Simulation summary

Crystal & Symmetry & Case & Method & Remark & Result \\
\hline
PdPtFe2 & I4/mmm & - & PET-OMat-S (machine-learned potential) & - & isotropic shear modulus μ (Hill approximation) 83.82 GPa; isotropic Young's modulus in the Voigt–Reuss–Hill (VRH) scheme 215.1 GPa; single-crystal elastic constant C11 224.8 GPa; single-crystal elastic constant C12 124.5 GPa; single-crystal elastic constant C13 131.1 GPa; single-crystal elastic constant C33 271.0 GPa \\
MoW2O9 & Cmmm & -0.75% uniaxial strain along [010] & HSE06@PBE & - & theoretical smallest valence-to-conduction band gap at the same k-point 2.612 eV \\
WCd2C2 & Imm2 & - & MACE-MPA-0 (machine-learned potential) & doubtful: it relaxed to a cell whose proportions differ from the given one's by over 8% & bulk modulus 50 GPa \\
InGaAlAs3 & P3m1 & - & PBE & - & ΔEf -0.3 eV per atom \\